Computed values

compound & system & theory & unpaired-electron count n$_{unp}$ at a net charge of +1 \\
\hline
diamond-cubic Ge & Mo at an interstitial site & r2SCAN with HSE06 band edges & 1 \\